DFT results

We ran ωB97M-V//r2SCAN+rVV10 on bis(ethylcyclopentadienyl)ruthenium adsorbed on a full inhibitor layer of acetic acid (bound by AcOH + OH* → C2H3O2* + H2O; 3.4 per nm²) on amorphous SiO2 with 4.1 OH per nm² (1.45 nm² cell) (remark: not checked against measurements; one patch of a glass that a learned potential made; the slab has a lower form) and found that its molecular adsorption energy (negative if bound) is -0.93 eV.
We ran optB88-vdW//r2SCAN+rVV10 on H2 adsorbed on amorphous Si3N4 with 4.3 NH2 and 4.3 NH per nm², carrying the product of Ru(chd)(CO)3 → Ru(chd)(CO)2* + CO (cell footprint 1.16 nm²) (remark: not checked against measurements; one patch of a glass that a learned potential made; the slab has a lower form) and found that its molecular adsorption energy (negative if bound) is -0.22 eV.
We ran rev-vdW-DF2//r2SCAN+rVV10 on tetrakis(dimethylamido)hafnium adsorbed on a full inhibitor layer of thiophene (bound by thiophene → C4H4S*; 2.5 per nm²) on bare ruthenium(0001) (cell footprint 1.57 nm²) (remark: not checked against measurements) and found that its molecular adsorption energy (negative if bound) is -0.80 eV.
We ran optB88-vdW//r2SCAN+rVV10 on (cyclopentadienyl)tris(dimethylamido)hafnium adsorbed on a full inhibitor layer of (dimethylamino)trimethylsilane (bound by SiMe3(NMe2) → SiC5H14N* + ½ H2; 2.0 per nm²), less one molecule per cell, on bare tungsten(110) (cell footprint 1.48 nm²) (remark: not checked against measurements) and found that its molecular adsorption energy (negative if bound) is -1.89 eV.